Computed values

| Compound | Space group | Method | Plasma frequency [eV] | Fermi-surface rms average of vF [×10⁵ m/s] | Resistivity–mean free path product (ρλ) [×10⁻¹⁶ Ω m²] | ωp,min [eV] | ħω_p (max) [eV] | Electrical resistivity times electron mean free path (ρ·λ) for transport along the best axis [×10⁻¹⁶ Ω m²] |
|---|---|---|---|---|---|---|---|---|
| Mg₈Pt₂Zn | Immm, no. 71 | DFT (r2SCAN) | 5.44 | 7.87 | 14.0 | 4.63 | 6.32 | 11.0 |
| Y₂RhSb | Amm2, no. 38 | DFT (r2SCAN) | 1.78 | 3.08 | 54.3 | 0.85 | 2.16 | 35.8 |